DFT results

Compound; Symmetry; Case; Theory; Remark; Result
Ag₂CaSi₂; #139; neutral Ag-on-Ca antisite defect (AgCa), 25 atoms per supercell; r2SCAN meta-GGA; -; "average outward displacement of the defect's nearest neighbors 0.003 Å; largest displacement magnitude among host-lattice atoms 0.061 Å"
Pt₁₂VZn₃; #123; -; HSE06 hybrid DFT; -; mean density of states in a window of roughly ±0.4 eV centred on EF 0.498 states/eV per atom
Ba₄GeSi; #166; (11-20) surface, film thickness 8.3 Å; r2SCAN meta-GGA; -; "average nearest-neighbor distance ⟨dNN⟩ 3.377 Å; film thickness t from the outermost nuclear positions 5.585 Å; shortest interatomic contact 3.335 Å"
Pt2Ni3Sn4; P3m1; neutral Ni-on-Pt antisite (8-fold site), 36-atom cell, from the pure elements; PET-OMat-S (machine-learned potential); -; formation energy 0.94 eV
Al₁₂V; #204; neutral Al interstitial (Alᵢ), 52-atom supercell, Al-rich conditions; r2SCAN meta-GGA; doubtful; formation energy 1.60 eV
AlGa₂In₂N₅; #119; -; HSE06 hybrid DFT; -; "calculated largest spacing between adjacent energy levels near the Fermi level 1.973 eV; calculated energy gap between occupied and unoccupied states 1.973 eV"
CsC2N5; C2/c; B substituting for C (2-fold site), 1 in 8; r2SCAN+rVV10; -; "M_tot per cell 1 μB; max. atomic spin moment ms 0.368 μB"
barium zinc oxysulfide; #29; (110) surface, film thickness 10.2 Å; HSE06 hybrid DFT; -; EA 1.68 eV
BaCoTe2O8; C2/m; (100) surface, 12.7 Å film; HISS; -; EA 4.37 eV
Ge₁₃Si₃; #8; P at the Si position (PSi) (site 2 of 3), on 1 of 12 sublattice sites; PET-OMat-S (machine-learned potential); -; substitutional energy 0.19 eV
Ga₂HgSe₂; -; (010)-oriented film, t_film ≈ 9 Å, surface ∥ parent {11-20}_hex; DFT-LDA; -; EA 4.36 eV
HfPdSi; #189; (10-10) surface, film thickness 18.9 Å; r2SCAN meta-GGA; -; mean density of states in a window of roughly ±0.2 eV centred on EF 0.316 states/eV per atom